Simulation summary

Compound	Space group	Case	Theory	Remark	Result
orthorhombic SnZn4Se5	#44	(001)-plane biaxial strain: +1%	LDA	-	theoretical electronic band gap 0.84 eV
rhombohedral Hf2Ti3Ir	#166	-	HISS	-	atomic volume 18.0 Å³/atom
HfAl2Mn3	P4/mmm	+3.6% shear strain between [100] and [001]	LDA	-	near-Fermi-level density of states (DOS, window half-width ≈ 0.2 eV) 1.286 states/eV per atom; spin polarization P close to the Fermi level -49.30 %; largest on-site spin moment 2.126 μ_B
orthorhombic MgCuAl	#74	-	HSE06	-	atomic volume 15.9 Å³/atom
BaIn2P2	R-3m	-	r2SCAN	-	ρ 5.065 g cm⁻³; mean NN distance 2.771 Å; unit-cell edge length a 4.201 Å; c-axis lattice parameter 27.60 Å; mean bond length between the Ba site and its 6 nearest neighbours 3.219 Å
Ge5Si3	R3m	-	rev-vdW-DF2	doubtful: it includes the strain energy of another functional's geometry	E_f 0.03 eV per atom
hexagonal ordered Si0.5Sn0.5	#186	(0001)-plane biaxial strain: -0.5%	r2SCAN+D3(BJ)+SOC	-	energy relative to the unstrained structure 0.662 meV/atom; mean biaxial stress (tension positive) -0.796 GPa
tetragonal CsNaMgSe2	#119	-	HSE06	-	theoretical electronic band gap 3.08 eV